Calculated properties

RPBE run on Au6AlS2(001) slab in P21/m, monoclinic finished: adsorption energy of CO by RPBE = 0.00 eV, adsorption energy of COOH by RPBE = -0.71 eV, adsorption energy of CO less that of COOH by RPBE = 0.71 eV
RPBE run on Ag2Ir3Te9(001) slab in Cmcm, orthorhombic finished: adsorption energy of CO by RPBE = -0.06 eV, adsorption energy of COOH by RPBE = -0.05 eV, adsorption energy of CO less that of COOH by RPBE = -0.02 eV